Computed values

Mn<sub>3</sub>Pd<sub>4</sub>Cu (space group #69) by DFT-r2SCAN => ħω_p 3.76 eV, rms electron group velocity at E<sub>F</sub> 5.82 ×10⁵ m/s, resistivity–mean free path product (ρλ) 21.6 ×10⁻¹⁶ Ω m², lowest plasma frequency ω<sub>p</sub> 3.63 eV, largest principal plasma frequency 3.99 eV, ρλ product along the best axis 20.1 ×10⁻¹⁶ Ω m²
Pd5Sb2Se2 (space group C2/m) by DFT-HSE06 => calculated E<sub>gap</sub> 0.00 eV